Computed values

GeSi<sub>15</sub>C<sub>16</sub> (010) surface (space group No. 6) / r2SCAN+rVV10 / semilocal EA 3.50 eV / ionization potential (semilocal DFT) 5.91 eV
LiSr3VO6 (space group R-3c) / DFT (PBEsol) / ρ 4.89 g/cm^3 / energy above the convex hull of competing phases 39 meV/atom
KSnP (potassium tin phosphide) (space group No. 186) / r2SCAN+rVV10 / enthalpy of formation -0.47 eV per atom
RbTaWO<sub>6</sub> (rubidium tantalum tungsten oxide) (space group No. 62) / r2SCAN meta-GGA / enthalpy of formation -2.57 eV per atom
Mg<sub>5</sub>Ta<sub>4</sub>O<sub>15</sub> (magnesium tantalum oxide) (space group No. 1) / HSE06 hybrid DFT / computed band-gap energy 5.46 eV
GaGeSe (space group No. 166) / HSE06+D3 / enthalpy of formation -0.44 eV per atom
Zr<sub>3</sub>SrC<sub>2</sub>N<sub>2</sub> (01-15) surface (space group No. 166) / r2SCAN meta-GGA / surface energy 1.45 J m⁻²
Ti<sub>2</sub>PbB<sub>2</sub> (titanium lead boride) (space group No. 187) / DFT (PBEsol) / shear modulus G 114 GPa / Young modulus 274 GPa
LaNi8P24 (space group Pm-3) / r2SCAN meta-GGA / bulk modulus B<sub>0</sub> 125 GPa
FeMn<sub>4</sub>GeB<sub>2</sub> (space group No. 140) / r2SCAN meta-GGA / net magnetization 1.51 Bohr magnetons per atom
Ta<sub>5</sub>B<sub>6</sub> (tantalum boride) (space group No. 65), (111) surface / r2SCAN meta-GGA / vacuum work function 4.33 eV
Sn<sub>2</sub>InNaSe<sub>2</sub>S<sub>4</sub> (space group No. 12) / r2SCAN+rVV10 / shear modulus G 20 GPa / Young modulus 49 GPa
Cs<sub>5</sub>RbPtTe<sub>2</sub> (cesium rubidium platinum telluride) (space group No. 38), (010) surface, sites: 1 / the study of adsorption in the RPA (on RPBE's orbitals and r2SCAN+rVV10's structures) / adsorption energy ΔE<sub>ads</sub> of H at the random-phase approximation (RPA) level -0.05 eV
LaNbO<sub>4</sub> (lanthanum orthoniobate) (space group No. 15) / r2SCAN+rVV10 / enthalpy of formation -3.47 eV per atom
Ti<sub>4</sub>Ge<sub>3</sub> (titanium germanide) (space group No. 220), (310) surface / r2SCAN meta-GGA / surface energy 1.80 J m⁻²
Ta8Nb8InSe6S (space group Pmm2) / r2SCAN+rVV10 / shear modulus G 61 GPa / Young modulus 154 GPa